Calculated properties

r2SCAN+rVV10 run on GaAs(110) (clean surface), etch step (*As)2(*AsH)GaBr → the surface without it + GaBr(g) (GaBr leaving; once the site has reacted with 1 HBr), 1.35 nm² cell (remark: not checked against measurements; it's only for a move to another site) finished: reaction energy (to the adsorbed products, before desorption) = 1.71 eV
optB88-vdW//rev-vdW-DF2 run on reaction Al(CH3)3* → Al(CH3)2* + CH3* on Al-terminated RuAl(100) precovered with 2.5 (EtCp) per nm², 1.61 nm² cell (remark: this method puts whole depositions too far uphill; the layer rearranges into a higher form than its reference, and a lower one may exist; an adsorbed state may be short-lived; the search may have missed a lower arrangement of the layer) finished: reaction energy (each species adsorbed separately) = 0.60 eV
RPBE//rev-vdW-DF2 run on bond-breaking step CH₃OH* → CH₃* + OH* on Mo(110) with a pre-adsorbed (Cp) layer of 2.3 nm⁻², 1.75 nm² cell (remark: not checked against measurements) finished: reaction energy (each species adsorbed separately) = -1.42 eV
RPBE//rev-vdW-DF2 run on fragmentation of adsorbed SiH₃Cl into adsorbed SiH₂Cl and one hydrogen adatom on the Si-terminated (111) face of C54 TiSi₂ precovered with iodine at an areal density of 5.9 atoms/nm², 1.36 nm² cell (remark: not checked against measurements; the surface itself rearranges; the layer has a lower arrangement that the search missed) finished: reaction energy (each species adsorbed separately) = 0.71 eV